Computed values

Compound & System & Functional & Remark & Oxygen-17 quadrupolar coupling C_Q [MHz] \\
\hline
amorphous InGaZnO4 & O atom (bonded to 2 In and 1 Ga; 2.79 Å from the defect) at an O vacancy (charge +2; the missing O was bonded to 1 In, 1 Ga and 1 Zn; nearest metals Zn at 2.3 Å, In at 2.6 Å, Ga at 2.7 Å, Zn at 3.2 Å and In at 3.4 Å) & HSE06 on r²SCAN geometries & such values missed their lab check; a learned potential made the glass & 5.33 \\